| Formula | Symmetry | Method | Intrinsic σ/τ along the a axis at 900 K [×10¹⁸ per Ω m s] | Relaxation-time-normalized electrical conductivity of the undoped crystal parallel to the c axis at 900 K [×10¹⁸ per Ω m s] |
|---|---|---|---|---|
| tetragonal Cs2UO4 | I4/mmm | r2SCAN + SOC | 0.0010 | 0.00045 |